[SevenNet-l3i5 (machine-learned potential)] TaCs2OCl5 (I4mm) (remark: without LO-TO splitting): maximum zone-center phonon frequency (no LO-TO splitting) = 839 cm-1
[r2SCAN meta-GGA] lutetium yttrium oxide (LuYO3) (P21/m) (remark: without LO-TO splitting): maximum zone-center phonon frequency (no LO-TO splitting) = 640 cm-1
[HSE06 hybrid DFT] Zr2TaNbO8F2 (P2), +2.25% biaxial strain in the (001) plane (remark: without LO-TO splitting): maximum zone-center phonon frequency (no LO-TO splitting) = 922 cm-1
[Stillinger-Weber (force field)] Zn8SeTe7 (P3m1), ε_biax = -3% in the (10-10) plane (remark: without LO-TO splitting): maximum zone-center phonon frequency (no LO-TO splitting) = 311 cm-1